First-principles data

Q: What does RPBE on r2SCAN geometries give for Mg impurity in Al3Sc [Pm-3m, no. 221] (chemical potentials bounded by the elemental phases or spontaneous vacancy formation, competing compounds not considered) (remark: the same calculation in r2SCAN missed its lab check)?
A: The activation energy for Al-vacancy-mediated diffusion at equilibrium under Al-rich conditions, referenced to the most stable site is 2.44 eV and the activation energy for Al-vacancy-mediated diffusion at equilibrium under Sc-rich conditions, referenced to the most stable site is 1.73 eV.

Q: What does GGA-PBEsol give for polar orthorhombic (space group No. 29) Hf0.5Zr0.5O2 co-substituted with Gd (6.25% of cation sites) and Ga (6.25% of cation sites) plus compensating O-site vacancies (3.12% of O sites) (no applied stress, random alloy modelled by one Hf14Zr14Gd2Ga2O62 SQS, single-domain, axis convention: 1 the longest axis, 3 parallel to P on the fluorite-referenced branch) (remark: not checked against measurements)?
A: The elastic stiffness constant C11 is 335 GPa, the elastic stiffness constant C22 is 372 GPa, the elastic stiffness constant C33 is 366 GPa, the elastic stiffness constant C23 is 130 GPa, the elastic stiffness constant C13 is 116 GPa and the elastic stiffness constant C12 is 139 GPa.

Task: estimate the HSE result for In on Ce's site in ceria (CeO2) [Fm-3m] (with the pure elements as reservoirs) (remark: a hybrid suits this metal reservoir poorly; not checked against measurements).
Answer: defect formation energy with EF halfway between the VBM and CBM 8.61 eV, q minimizing the formation energy E_f(q) at EF = Eg/2 above the VBM -1 e, ΔEf(q = +2) with the Fermi energy at the VBM 6.42 eV, ΔEf(q = +1) with the Fermi energy at the VBM 7.44 eV and ΔEf(q = -1) with the Fermi energy at the VBM 10.42 eV

Task: estimate the r²SCAN result for fluorine at the arsenic position in zincblende GaAs (charge 0, atom: Ga with 4 As at 2.43 to 2.47 Å, 4.8 Å from the defect).
Answer: net Bader charge on Ga in the ground state 0.66 e and Bader charge difference Δq of Ga (defective minus pristine crystal) -0.01 e